NiZnO3 in R-3 (temperature: 600, bands: hse06, carriers: electrons, doping: 21) was studied in strained cells' stresses (r2SCAN+U), where its longitudinal modulus, as AMSET was given it equals 294 GPa.
Within r2SCAN+rVV10, calcium polonide in P6_3/mmc is found to have a bulk modulus of 37 GPa.
Al2GeSe in P-4m2 was studied in HSE06 with spin-orbit coupling where it matters, at 300 K, where its density-of-states mass of the holes in HSE06 equals 0.57 mₑ.
Within linear response in r2SCAN, BeNiSi in F-43m is found to have an electron-phonon coupling λ of 1.06.
ordered AgIn0.5Al0.5Te2 in Pc was studied in r²SCAN, where its volume equals 32.4 Å³/atom.
ReWV2 in Fm-3m was studied in r²SCAN, where its density equals 13.92 g/cm³, its energy above competing phases equals 15 meV/atom, its cohesive energy equals 6.51 eV/atom and its states at Fermi level equals 0.43 per eV per atom.
Within r²SCAN, a ZnK4SeS2(001) slab in P-1 is found to have an ionization energy of 3.89 eV.
Ti4Be3N6 in R3m was studied in anisotropic Eliashberg theory in PBEsol, where its superconducting temperature by anisotropic Eliashberg theory equals 2.5 K.
GaInAgAsS2 in Imm2 was studied in HSE, where its volume equals 24.1 Å³/atom.
Co2HgBa3O6 in C2 was studied in r2SCAN+U, where its formation energy equals -1.97 eV/atom.
InCdAsS in R3m was studied in AMSET without the carriers' screening of phonons (r2SCAN's bands fitted to HSE06's, with spin-orbit coupling), where its mobility of electrons at 300 K by AMSET equals 1233 cm²/(V s), its peak power factor with electrons at 300 K by AMSET equals 3.9 μW/(cm K²), its Seebeck coefficient with 10¹⁹ electrons per cm³ at 300 K by AMSET equals -68 μV/K, its peak figure of merit with electrons at 300 K for an assumed lattice equals 0.11, its mobility of electrons at 300 K by AMSET along the second-best axis equals 1346 cm²/(V s) and its rate at which polar phonons scatter electrons in the pure crystal at 300 K equals 14.2 per ps.
a PtLaCa(111) slab in P4/mmm was studied in r²SCAN, where its work function equals 2.91 eV.
Within r²SCAN, In2ZnSe3 in R3m is found to have a formation energy of -0.66 eV/atom.
Within a search for other structures (r2SCANh, from learned potentials' guesses), Cu3LuO3 in Im-3 is found to have a height above the crystal of the lowest other structure that a search finds of -38 meV per atom.
Within HSE, SrCd3O4 in R-3c is found to have a net magnetic moment of 0.00 μB/atom.
Within r²SCAN, a Co4KTe4(010) slab in Amm2 (remark: perhaps lowered by a distortion) is found to have a surface energy of 0.48 J/m2.
NSOF7 in P1 was studied in HSE, where its theoretical least direct gap equals 5.45 eV.
InSbOS2 in Pnma was studied in r2SCAN+rVV10, where its formation energy equals -0.81 eV/atom.
Within r2SCAN+rVV10, B2P2H7F3 in P1 is found to have a shear modulus of 5 GPa and a Young's modulus of 12 GPa.
ordered CdSe0.25S0.75 in P-43m was studied in HSE, where its theoretical least direct gap equals 1.90 eV, its theoretical band gap with spin-orbit coupling equals 1.84 eV, its density equals 4.93 g/cm³ and its energy above competing phases equals 7 meV/atom.
Within r2SCAN+U, tribarium tungstate in I4_1/a (temperature: 200) is found to have a lattice thermal conductivity along c at 200 K by the Boltzmann equation in r2SCAN+U of 0.86 W/(m K).
SnSr3I2 in C2/m (temperature: 300) was studied in Boltzmann equation in PET-MAD, on a structure that the potential relaxed and DFT didn't, where its share of the lattice thermal conductivity that is tunnelling between modes at 300 K by the Boltzmann equation in a learned potential equals 35.53 %, its share of the heat-carrying phonons' scattering that is by four-phonon collisions at 300 K by the Boltzmann equation in a learned potential equals 21.5 %, its free path beyond which half of the heat is carried at 300 K by the Boltzmann equation in a learned potential equals 3.6 nm, its lattice thermal conductivity along a at 300 K by the Boltzmann equation in a learned potential equals 0.38 W/(m K), its lattice thermal conductivity along b at 300 K by the Boltzmann equation in a learned potential equals 0.29 W/(m K) and its lattice thermal conductivity along c at 300 K by the Boltzmann equation in a learned potential equals 0.31 W/(m K).
Within r2SCAN+DMFT at 600 K with a fixed double counting, paramagnetic, with an assumed rate for phonons, Pt3V in P6_3/mmc (double counting: fixed, bands: r2scan, kelvin: 600) (remark: with mostly assumed scattering) is found to have a resistivity at 600 K by DMFT of 55 μΩ cm and a Seebeck coefficient at 600 K by DMFT of -3 μV/K.
Within GGA-PBEsol, a HgAu3(111) slab in Pm-3m is found to have a work function of 5.05 eV.
ordered YGa0.5Al2.5 in Amm2 was studied in r²SCAN, where its density equals 4.07 g/cm³, its energy above competing phases equals 8 meV/atom, its cohesive energy equals 4.12 eV/atom and its states at Fermi level equals 0.31 per eV per atom.
CdCl2-type nickel dioxide was studied in r2SCAN+U, where its formation energy equals -0.69 eV/atom.
Within r²SCAN, the (13-1) surface of Sr7LaPt2 in C2 is found to have a surface energy of 0.50 J/m2.
Within HSE, CdCu2GeO4 in Pmn2_1 is found to have a net magnetic moment of 0.00 μB/atom.
Within HSE, Ga2HfO5 in C2/m is found to have a theoretical band gap of 4.96 eV.
FeSrBa4Sb2O12 in I4/mmm was studied in r2SCAN+U, where its largest atomic moment equals 3.23 μB, its magnetisation equals 0.00 T and its lead of parallel spins over the best other order equals -1 meV per magnetic atom.
Within r2SCAN with independent particles and r2SCANh's gap, ordered Mg1.5Cd0.5Zn2Si3As6S in P1 (gap: own, wavelength: 589, thickness: 500) is found to have a spread of the onset of absorption between polarisations of 0.07 eV, an absorption coefficient at 589 nm of 0.00 per μm, a limiting solar efficiency of a film 500 nm thick of 11.2 % and an electronic permittivity by independent particles of 8.48.
silicon carbide in R-3m (temperature: 900, bands: hse06, carriers: holes, doping: 19) was studied in strained cells' levels (r2SCAN, without spin-orbit coupling), where its holes' deformation potential equals 4.0 eV.